DFT results

Crystal; Space group; Case; Functional; Remark; Density of states within about 0.4 eV of the Fermi energy [states/eV per atom]
LiYbW2O8; P2/c; Br substituting for O (site 1 of 4), 1 in 32; PBEsol; doubtful; 1.541
rhombohedral intermetallic CuAl3; #166; Hg dopant on an Al site (site 1 of 4), 1 in 24; r2SCAN+SOC; -; 0.346